Calculated properties

formula, space group, case, method, remark, result
MgCdSSe, P3m1, -0.5% biaxial strain in the (0001) plane, PET-OMAD-S (machine-learned potential), -, strain energy 0.324 meV atom⁻¹; mean biaxial stress (tension positive) -0.415 GPa
K2NiF4-type barium orthostannate, -, -1% uniaxial strain along [001], r2SCAN, -, "strain energy 0.907 meV atom⁻¹; σ (uniaxial, tension positive) -1.664 GPa"
rutile SnO2, P42/mnm, -2% uniaxial strain along [001], rigid-ion Morse (force field), -, "strain energy 5.432 meV atom⁻¹; σ (uniaxial, tension positive) -7.313 GPa"
GeSc2Te4, R-3m, +0.5% biaxial strain in the (0001) plane, r2SCAN+rVV10, -, strain energy 0.410 meV atom⁻¹; mean biaxial stress (tension positive) 0.444 GPa
SrAl2C2, P-3m1, +2.4% biaxial strain in the (0001) plane, WC, -, strain energy 14.07 meV atom⁻¹; mean biaxial stress (tension positive) 6.299 GPa
CdSiN2, I-42d, -2.25% biaxial strain in the (001) plane, PBEsol, -, strain energy 8.467 meV atom⁻¹; mean biaxial stress (tension positive) -5.218 GPa
In2NP, P3m1, -0.75% biaxial strain in the (0001) plane, SevenNet-0+D3(BJ) (machine-learned potential), -, strain energy 0.889 meV atom⁻¹; mean biaxial stress (tension positive) -0.942 GPa
Pb4SSe2Te, P2/m, -0.8% biaxial strain in the (001) plane, r2SCAN, -, strain energy 0.893 meV atom⁻¹; mean biaxial stress (tension positive) -0.591 GPa
strontium zinc oxide, R-3m, +2% biaxial strain in the (10-10) plane, SevenNet-0 (machine-learned potential), -, strain energy 5.427 meV atom⁻¹; mean biaxial stress (tension positive) 2.182 GPa
ordered Al1.5In0.5S3, Cm, +3% biaxial strain in the (001) plane, MACE-MPA-0 (machine-learned potential), -, strain energy 9.811 meV atom⁻¹; mean biaxial stress (tension positive) 1.899 GPa
zinc-blende magnesium selenide, -, +2.4% biaxial strain in the (001) plane, PET-OMAD-S (machine-learned potential), -, strain energy 2.453 meV atom⁻¹; mean biaxial stress (tension positive) 0.671 GPa
ordered Ge0.25Si0.75, R3m, +1.6% biaxial strain in the (0001) plane, PBEsol, -, strain energy 6.561 meV atom⁻¹; mean biaxial stress (tension positive) 3.121 GPa
Ga2SiSe, I-42d, +1% biaxial strain in the (100) plane, PBEsol+D3, -, strain energy 1.277 meV atom⁻¹; mean biaxial stress (tension positive) 0.867 GPa
aluminum antimonide, P6_3/mmc, "+2% biaxial strain in the (0001) plane, other dimensions held", HSE06, doubtful, strain energy 8.859 meV atom⁻¹
barium indium oxide (Ba3In2O6), I4/mmm, +2% uniaxial strain along [110], MACE-MPA-0 (machine-learned potential), -, "strain energy 3.145 meV atom⁻¹; σ (uniaxial, tension positive) 2.760 GPa"
InAl3P3As, Pmm2, -0.75% biaxial strain in the (001) plane, GFN1-xTB (tight binding), -, strain energy 0.673 meV atom⁻¹; mean biaxial stress (tension positive) -0.636 GPa
BaPbI, R-3m, +1% uniaxial strain along [11-20], r2SCAN+rVV10, -, "strain energy 0.316 meV atom⁻¹; σ (uniaxial, tension positive) 0.234 GPa"
rhombohedral potassium niobate, R3m, +1.5% uniaxial strain along [1-100], PBEsol, -, "strain energy 1.156 meV atom⁻¹; σ (uniaxial, tension positive) 1.886 GPa"
PtS2Cl2, C2/m, +2.4% uniaxial strain along [010], r2SCAN+D3(BJ), -, "strain energy 3.933 meV atom⁻¹; σ (uniaxial, tension positive) 2.534 GPa"
calcium ruthenium oxide (CaRuO4), I4_1/a, +0.5% biaxial strain in the (001) plane, MACE-MPA-0 (machine-learned potential), -, strain energy 0.254 meV atom⁻¹; mean biaxial stress (tension positive) 0.591 GPa
PbB2SnO6, R-3, "+3% uniaxial strain along [0001], other dimensions held", PBEsol, -, "strain energy 3.870 meV atom⁻¹; σ (uniaxial, tension positive) 3.369 GPa"
MgCdSTe, P3m1, +1% uniaxial strain along [0001], optPBE-vdW, -, "strain energy 0.464 meV atom⁻¹; σ (uniaxial, tension positive) 0.541 GPa"
Li3NbS3Te, R3m, +1% biaxial strain in the (0001) plane, PET-OMat-S (machine-learned potential), -, strain energy 0.301 meV atom⁻¹; mean biaxial stress (tension positive) 0.162 GPa
wurtzite indium arsenide, P6_3mc, "+2% uniaxial strain along [11-20], other dimensions held", PET-MAD-S 1.6 (machine-learned potential), -, "strain energy 3.288 meV atom⁻¹; σ (uniaxial, tension positive) 1.837 GPa"